First-principles data

The reaction Si-N + HF → Si-F + H-N of one molecule with one Si-N bond in amorphous Si4O5N2 (at one 1.71 Å bond picked as typical, with the attacked Si bonded to 1 O and 3 N, and the leaving N to 3 Si at angles of 113° and 119° to the bond) was studied in transition-state theory on r²SCAN+rVV10 (remark: not checked against measurements; a learned potential made the glass; may be several orders of magnitude too high; the attacked bond doesn't fully break; no tunnelling or back reaction), where its log10 of the rate constant in s⁻¹ from the pre-reaction complex at 25 °C equals -12.7 and its lg r at 25 °C (reaction frequency r per bond in s⁻¹, gas uptake equilibrated at 1 bar) equals -12.8. O in an interstitial position in 4H-SiC (P6_3mc) (net spin moment: 1 μB for charge -1, 0 μB for charge -2, metastable defect configuration for charge -1) was studied in HISS (remark: one charge is never the lowest (negative U); such values missed their lab check), where its reorganisation energy λ for q = -1, starting at the q = -2 equilibrium geometry equals 0.73 eV, its Huang–Rhys factor for lattice relaxation after the charge-state change -2 → -1, evaluated in charge state -1 equals 21, its ħΩ (charge -1, -1/-2 configuration coordinate) equals 32 meV, its reorganisation energy λ for q = -2, starting at the q = -1 equilibrium geometry equals 1.92 eV, its Huang–Rhys factor for lattice relaxation after the charge-state change -1 → -2, evaluated in charge state -2 equals 29 and its ħΩ (charge -2, -1/-2 configuration coordinate) equals 65 meV. Off-center Cl on the Mo site in MoSi2 (I4/mmm) was studied in r2SCAN, where its relaxation volume in a 225-site supercell equals 9.8 Å^3, its shortest defect–Si distance equals 2.08 Å, its off-center displacement of the Cl defect atom equals 0.90 Å and its Bader net charge of the chlorine atom forming the defect equals -1.05 e. Within rev-vdW-DF2, the band of the Si-O stretch of OH bonded to Si (mixed with the motion of the slab's own bonds; 4 modes per cell) at the reacting site before the step O-H* + SiMe2(NMe2)2 → O-SiMe(NMe2)2* + CH4 on amorphous SiO2 with a surface OH density of 4.1 nm⁻² (1.5 nm² supercell) (remark: one small patch, and a learned potential made the glass) is found to have a mean bond distance of the stretching bonds of 1.633 Å. Within dielectric-dependent r²SCAN hybrid on r²SCAN geometries, fluorine interstitial at the 30° Shockley partial in Ge (Fd-3m) (Burgers vector 1/6⟨112⟩, line along ⟨110⟩, glide plane (111), core structure: glide set, with its core atoms paired along the line, one defect per 16.1 Å of line) (remark: the same calculation in r2SCAN missed its lab check in Si; an electronic state is unsure) is found to have an Eb to the dislocation (q = -1, Eb > 0 attractive) of 0.76 eV. Within HSE06+rVV10 on r²SCAN+rVV10 geometries, Zr adatom on free-standing DV-graphene with 4 rim C atoms exchanged for O (remark: the same calculation in r2SCAN+rVV10 missed its lab check; a lower state that displaces an atom of the sheet isn't counted) is found to have a binding energy at the most stable site, relative to the free atom (positive = bound) of 5.47 eV and an energy at the most stable site relative to an adatom on the pristine sheet of -3.46 eV. Within r²SCAN ΔSCF on r²SCAN+rVV10 geometries, a P atom (bonded to 3 H, and to Al of the surface) of intact adsorbed PH3 on clean (111) surface of aluminum (0.91 nm⁻² coverage) (remark: its lab check passed, but had no case like this) is found to have a P 2p3/2 binding energy (referenced to the Fermi level, calibrated to one measured line) of 131.39 eV. the gas-phase reaction MoOCl4 + HOSiH2OSiH2OH → MoO(OSiH2OSiH2OH)Cl3 + HCl (second reactant: a molecular model of a pair of neighbouring silanols; surface modeled: silica) was studied in r²SCAN-D4//ωB97X-D3(BJ) (remark: not checked against measurements; the new group bends back onto the metal, which a surface may not allow), where its ΔrH(298 K) equals -53.7 kJ/mol.